First-principles data

When Lu1 Ni2 Si2 [No. 139] ((111) top surface, current along [1-10], single crystal with fully diffuse surfaces) is calculated with r2SCAN + a Boltzmann size-effect model (remark: not checked against measurements; its bulk resistivity comes from a calculation that missed its lab check), the resistivity of a 5 nm wide square wire at 295 K is 41.2 micro-ohm cm, the resistivity of a 10 nm wide square wire at 295 K is 31.2 micro-ohm cm and the resistivity of a 20 nm wide square wire at 295 K is 25.9 micro-ohm cm.